Calculated properties

Calculations on MnFePdNi5 (P4/mmm, no. 123) (+0.8% (100) biaxial strain) with PBEsol yield a theoretical VBM–CBM gap of 0.00 eV.
With r2SCAN, we obtain for TaVC (P3m1, no. 156) an enthalpy of formation of -0.61 eV per atom.
Calculations on SrCaAsI (Pmm2, no. 25) with r2SCAN yield a reciprocal of the direction-averaged inverse hole effective mass of 0.907 m0.
Calculations on SnZnO2 (R3m, no. 160) with r2SCAN yield a mass per unit volume of 6.018 g/cc, an avg. NN distance rNN of 2.062 Å, a cell parameter a of 3.271 Å, a lattice parameter c of 38.62 Å and a mean distance between the tin site and the 4 closest atoms of 2.345 Å.
With PBE, we obtain for ordered Ga0.4Al0.6P (I-4m2, no. 119) (under an applied pressure of 6 GPa) a lowest optical-branch frequency at the BZ center (negative for an imaginary mode) of 78.32 cm⁻¹, an average electronic part of the relative permittivity of 8.861 and a static refractive index n(0) averaged over directions of 2.977.
With PBEsol, we obtain for MnVCS (P3m1) (+2.4% biaxial strain in the (0001) plane, other dimensions held) an avg. NN distance rNN of 2.175 Å, a d_min(C–first shell) of 2.079 Å and a longest C–X distance (X = first-shell neighbor) of 2.152 Å.
Calculations on an isolated sheet of PtSe2 (same cell size and shape as PtS2) with PBEsol yield a lowest optical-branch frequency at the BZ center (negative for an imaginary mode) of 179.1 cm⁻¹.
Calculations on Ti3N2O3 (Cm, no. 8) (-1% (010) biaxial strain) with r2SCAN yield a longest N–X distance (X = first-shell neighbor) of 2.093 Å and an out-of-plane strain ε⊥ for the (010) orientation of 0.795 %.